Q: What does r²SCAN give for In$_6$P$_2$As$_3$Sb (P3m1) (+3% biaxial strain in the (0001) plane)?
A: The volume is 23.8 A^3/atom.